Calculated properties

| crystal | space group | system | method | remark | isotropic hyperfine constant a_iso of ¹³⁹La [MHz] | ¹³⁹La dipolar hyperfine term A_dip (A∥ = A_iso + 2A_dip) [MHz] |
|---|---|---|---|---|---|---|
| hexagonal lanthanum sesquioxide | P3̄m1 | Al dopant on a La site (Al_La), charge -1, spin 1/2, about Cs symmetry, nucleus: La with 7 O at 2.37 to 2.83 Å, 3.9 Å from the atom with the most spin | PBEsol on HSE06 geometries | hardly checked against measurements for such a metal; the cell is far too small for this state; the orbital term is left out, and may be large; the isotropic part lacks core polarization | -3.53 | 3.82 |